MACE-MPA-0 (machine-learned potential) predicts that V6TeSe (P-3) has a bulk modulus K of 136 GPa.
PET-OMat-S (machine-learned potential) predicts that B2 MnRh has a bulk modulus K of 145 GPa.
PET-MAD-S 1.6 (machine-learned potential) predicts that Ta4V3 (P6/mmm) has a bulk modulus K of 165 GPa.
DFT-PBEsol gives MgAl2GeN4 (I-42m, #121) a bulk modulus K of 182 GPa.
PET-OMAD-S (machine-learned potential) predicts that Au2Ag6Sb (Immm, #71) has a bulk modulus K of 111 GPa.
EAM (force field) gives Pt3Ag5 (P4/mmm, #123) a bulk modulus K of 128 GPa.
DFT-PBEsol gives GdAg2In (P4/mmm, #123) (P4/mmm order with 67% unlike pairs) a bulk modulus K of 75 GPa.
PET-MAD-S 1.6 (machine-learned potential) gives TaNb2W5 (Cmmm) a bulk modulus K of 188 GPa.
DFT-r2SCAN predicts that Re4Fe7RhSi4 (P-43m, #215) has a bulk modulus K of 267 GPa.
PET-OMat-S (machine-learned potential) gives Zr3Pd2Si3 (Cmcm, #63) a bulk modulus K of 152 GPa.
DFT-HSE06 predicts that Rb4ZrTiP4 (I222, #23) has a bulk modulus K of 23 GPa.
DFT-PBEsol gives CoPt (Pnma, #62) a bulk modulus K of 252 GPa.
MACE-MPA-0 (machine-learned potential) gives Cu9Cd2Ge (P4/mmm, #123) a bulk modulus K of 113 GPa.
PET-OMat-S (machine-learned potential) gives PtCo5 (P-62m, #189) a bulk modulus K of 149 GPa.
PET-MAD-S 1.6+D3(BJ) (machine-learned potential) predicts that C10H8BCl2N2 (P-1, #2) has a bulk modulus K of 10 GPa.
DFT-PBEsol predicts that PtHgF6 (R-3, #148) (on the lattice of NiHgF6) has a bulk modulus K of 72 GPa.
DFT-PBEsol predicts that Sc4NiAu2Ga (R-3m, #166) has a bulk modulus K of 110 GPa.
DFT-r2SCAN gives Ba2Au3Pb4As (P-4m2, #115) (on the lattice of Ba2Au3Sn4As) a bulk modulus K of 78 GPa.
SevenNet-l3i5 (machine-learned potential) predicts that Hf3TiC2O2 (P-3m1) has a bulk modulus K of 215 GPa.
DFT-PBEsol gives LiYbAu2P2 (P-3m1, #164) (on the lattice of LiYbCu2P2) a bulk modulus K of 179 GPa.
PET-MAD-S 1.6 (machine-learned potential) predicts that MgPbSeTe (Pmm2, #25) has a bulk modulus K of 33 GPa.
GFN1-xTB (tight binding) predicts that GaAl3P3Bi (R3m) has a bulk modulus K of 57 GPa.
PET-OMAD-S+D3(BJ) (machine-learned potential) predicts that Cu2MgI4 (Cmmm, #65) has a bulk modulus K of 47 GPa.
SevenNet-l3i5 (machine-learned potential) predicts that Ta3HfO8 (I4/mmm, #139) (remark: doubtful: the cell's symmetry or starting geometry may have kept it from a lower structure) has a bulk modulus K of 251 GPa.